Calculations on Na2Li3InO4 in C2 with GAM (remark: doubtful: it includes the strain energy of another functional's geometry) yield a mixing enthalpy with respect to C2/m Li$_5$InO$_4$ and C2/m Na$_5$InO$_4$ of 30.83 meV per atom.
Calculations on InLiNa$_4$O$_4$ in C2, monoclinic with GAM (remark: doubtful: it includes the strain energy of another functional's geometry) yield a mixing enthalpy with respect to C2/m Li$_5$InO$_4$ and C2/m Na$_5$InO$_4$ of 29.58 meV per atom.
With r²SCAN, we obtain for Na3Li2InO4 in C2 (remark: doubtful: the cell and its end members may not have kept one structure) a mixing enthalpy with respect to C2/m Li$_5$InO$_4$ and C2/m Na$_5$InO$_4$ of 59.58 meV per atom.